the reaction MoCl5(g) + 5/4 Si2H6(g) → Mo(s) + 5/2 SiCl2(g) + 15/4 H2(g) was studied in optB88-vdW//rev-vdW-DF2 (remark: this method missed its lab check, putting depositions too far uphill), where its electronic energy of reaction equals 0.23 eV, its Gibbs free energy change at 200 °C for gaseous reactants and products each at 1 bar equals -2.42 eV, its Gibbs free energy change at 300 °C for gaseous reactants and products each at 1 bar equals -2.91 eV and its Gibbs free energy change at 400 °C for gaseous reactants and products each at 1 bar equals -3.41 eV.
Within rev-vdW-DF2, the reaction Co(CH2CHCH2)(CO)3(g) + SiH3CH3(g) → CoSi(s) + C2H4(g) + C2H2(g) + 3 CO(g) + 5/2 H2(g) (remark: this method missed its lab check, putting depositions too far uphill) is found to have an electronic energy of reaction of 4.43 eV, a Gibbs free energy change at 200 °C for gaseous reactants and products each at 1 bar of 0.44 eV, a Gibbs free energy change at 300 °C for gaseous reactants and products each at 1 bar of -0.28 eV and a Gibbs free energy change at 400 °C for gaseous reactants and products each at 1 bar of -1.00 eV.
the reaction 2 Ni(acac)2(g) + 1/2 Si2Cl6(g) + 7/2 H2(g) → Ni2Si(s) + 4 CH3C(O)CHCCH2(g) + 3 HCl(g) + 4 H2O(g) (acac: acetylacetonate) was studied in RPBE//rev-vdW-DF2 (remark: this method missed its lab check, putting depositions too far uphill), where its electronic energy of reaction equals 5.78 eV, its Gibbs free energy change at 200 °C for gaseous reactants and products each at 1 bar equals 0.86 eV, its Gibbs free energy change at 300 °C for gaseous reactants and products each at 1 bar equals -0.13 eV and its Gibbs free energy change at 400 °C for gaseous reactants and products each at 1 bar equals -1.11 eV.
Within r2SCAN+rVV10//rev-vdW-DF2, the reaction of IrH(PF3)4(g) with 9/2 O3(g) to give Ir(s), 4 POF3(g), 9/2 O2(g) and 1/2 H2O(g) (remark: this method missed its lab check, putting depositions too far uphill) is found to have an electronic energy of reaction of -18.83 eV, a Gibbs free energy change at 200 °C for gaseous reactants and products each at 1 bar of -21.03 eV, a Gibbs free energy change at 300 °C for gaseous reactants and products each at 1 bar of -21.50 eV and a Gibbs free energy change at 400 °C for gaseous reactants and products each at 1 bar of -21.95 eV.
Within rev-vdW-DF2, the reaction Ni(CH2CHCH2)2(g) + SiH3N(CH3)2(g) → NiSi(s) + 2 CH3CHCH2(g) + HN(CH3)2(g) (remark: this method missed its lab check, putting depositions too far uphill) is found to have an electronic energy of reaction of -2.59 eV, a Gibbs free energy change at 200 °C for gaseous reactants and products each at 1 bar of -3.13 eV, a Gibbs free energy change at 300 °C for gaseous reactants and products each at 1 bar of -3.28 eV and a Gibbs free energy change at 400 °C for gaseous reactants and products each at 1 bar of -3.43 eV.
Within r2SCAN+rVV10//rev-vdW-DF2, the reaction Cu(P(CH3)3)(acac)(g) + 3/2 [AlCl3]2(g) + 7/2 H2(g) → CuAl2(s) + Al(acac)Cl2(g) + P(CH3)3(g) + 7 HCl(g) (acac: acetylacetonate) (remark: this method missed its lab check, putting depositions too far uphill) is found to have an electronic energy of reaction of 6.22 eV, a Gibbs free energy change at 200 °C for gaseous reactants and products each at 1 bar of 4.10 eV, a Gibbs free energy change at 300 °C for gaseous reactants and products each at 1 bar of 3.68 eV and a Gibbs free energy change at 400 °C for gaseous reactants and products each at 1 bar of 3.26 eV.
the reaction Co(iPr-dad)2(g) + 2/3 Si3H8(g) → CoSi2(s) + 8/3 CH3CCH(g) + 2 CH3CN(g) + C2H4(g) + 2 HCN(g) + 22/3 H2(g) (iPr-dad: 1,4-diisopropyl-1,4-diazabutadiene) was studied in r2SCAN+rVV10//rev-vdW-DF2 (remark: this method missed its lab check, putting depositions too far uphill), where its electronic energy of reaction equals 12.01 eV, its Gibbs free energy change at 200 °C for gaseous reactants and products each at 1 bar equals 0.97 eV, its Gibbs free energy change at 300 °C for gaseous reactants and products each at 1 bar equals -0.97 eV and its Gibbs free energy change at 400 °C for gaseous reactants and products each at 1 bar equals -2.90 eV.
Within r2SCAN+rVV10//rev-vdW-DF2, the reaction Rh(CH2CHCHCH2)Cp(g) + 25/2 H2(g) → Rh(s) + 9 CH4(g) (remark: this method missed its lab check, putting depositions too far uphill) is found to have an electronic energy of reaction of -12.12 eV, a Gibbs free energy change at 200 °C for gaseous reactants and products each at 1 bar of -8.10 eV, a Gibbs free energy change at 300 °C for gaseous reactants and products each at 1 bar of -7.65 eV and a Gibbs free energy change at 400 °C for gaseous reactants and products each at 1 bar of -7.17 eV.
the reaction 1/2 [RuF5]2(g) + 5/2 H2(g) → Ru(s) + 5 HF(g) was studied in rev-vdW-DF2 (remark: this method missed its lab check, putting depositions too far uphill), where its electronic energy of reaction equals -3.47 eV, its Gibbs free energy change at 200 °C for gaseous reactants and products each at 1 bar equals -4.71 eV, its Gibbs free energy change at 300 °C for gaseous reactants and products each at 1 bar equals -5.02 eV and its Gibbs free energy change at 400 °C for gaseous reactants and products each at 1 bar equals -5.33 eV.
the reaction Mo((CH3)3CN)2(N(CH3)2)2(g) + 4 SiH3Cl(g) → MoSi2(s) + 2 CH3C(CH2)CH3(g) + 2 CH3NCH2(g) + 2 SiCl2(g) + 8 H2(g) + N2(g) was studied in rev-vdW-DF2 (remark: this method missed its lab check, putting depositions too far uphill), where its electronic energy of reaction equals 4.78 eV, its Gibbs free energy change at 200 °C for gaseous reactants and products each at 1 bar equals -2.61 eV, its Gibbs free energy change at 300 °C for gaseous reactants and products each at 1 bar equals -3.93 eV and its Gibbs free energy change at 400 °C for gaseous reactants and products each at 1 bar equals -5.26 eV.
the reaction 1/2 [Al(N(CH3)2)3]2(g) + CoCp(CO)2(g) + H2(g) → CoAl(s) + CH3CHCH2(g) + 3 CH3NCH2(g) + C2H4(g) + 2 CO(g) was studied in RPBE//rev-vdW-DF2 (remark: this method missed its lab check, putting depositions too far uphill), where its electronic energy of reaction equals 3.26 eV, its Gibbs free energy change at 200 °C for gaseous reactants and products each at 1 bar equals -0.74 eV, its Gibbs free energy change at 300 °C for gaseous reactants and products each at 1 bar equals -1.52 eV and its Gibbs free energy change at 400 °C for gaseous reactants and products each at 1 bar equals -2.28 eV.
Within rev-vdW-DF2, the reaction 3/2 [RhCl(CO)2]2(g) + 11 SiH3Cl(g) → Rh3Si4(s) + 7 SiCl2(g) + 6 CO(g) + 33/2 H2(g) (remark: this method missed its lab check, putting depositions too far uphill) is found to have an electronic energy of reaction of 6.06 eV, a Gibbs free energy change at 200 °C for gaseous reactants and products each at 1 bar of -5.26 eV, a Gibbs free energy change at 300 °C for gaseous reactants and products each at 1 bar of -7.35 eV and a Gibbs free energy change at 400 °C for gaseous reactants and products each at 1 bar of -9.46 eV.